DFT results

compound & symmetry & system & method & result \\
\hline
As4S3Te3 & - & sheet, +3% biaxial strain in its plane & DFT (PBEsol) & average distance from each atom to its closest neighbor 2.533 Å; height difference Δz between the highest and lowest atoms 6.542 Å; d$_{min}$(As–first shell) 2.319 Å; largest As–ligand distance in the first coordination shell 3.282 Å \\
Sr$_{3}$MoO$_{6}$ & C2/m & -0.75% strain applied along the [010] axis & DFT (r2SCAN) & energy relative to the unstrained structure 0.388 meV per atom; axial stress under uniaxial loading (tensile positive) -0.950 GPa \\